vdW-DF-cx gives Tl4Sb4TeS7 (P1) a formation enthalpy of -0.30 eV atom⁻¹.

r2SCAN predicts that Ba4MnFeHfTaO11F (P42/mmc, tetragonal) has a formation enthalpy of -3.07 eV atom⁻¹.

r2SCAN predicts that Ca4As2Te (I-42d, tetragonal) has a formation enthalpy of -1.54 eV atom⁻¹.

r2SCAN predicts that Sr4CaSi2 (C2/m, monoclinic) has a formation enthalpy of -0.41 eV atom⁻¹.

r2SCAN gives KSb3S6 (C2/c, monoclinic) a formation enthalpy of -0.47 eV atom⁻¹.

HSE06+D3 gives C6O3N6 (P21, monoclinic) a formation enthalpy of 0.34 eV atom⁻¹.

r²SCAN+rVV10 predicts that Al2GeSb2 (Pmn21, orthorhombic) has a formation enthalpy of -0.16 eV atom⁻¹.

r²SCAN+rVV10 gives VPdCuP2 (P-4m2, tetragonal) a formation enthalpy of -0.38 eV atom⁻¹.

r²SCAN+rVV10 gives Mg2SbI (I-42d, tetragonal) a formation enthalpy of -0.62 eV atom⁻¹.

r²SCAN+rVV10 gives Mo3CoP4 (R-3m, rhombohedral) a formation enthalpy of -0.41 eV atom⁻¹.

rev-vdW-DF2 gives Nb3O2Br2F9 (P-1, triclinic) a formation enthalpy of -2.77 eV atom⁻¹.

r2SCAN predicts that ZnHfMoO6 (P2/c) has a formation enthalpy of -2.56 eV atom⁻¹.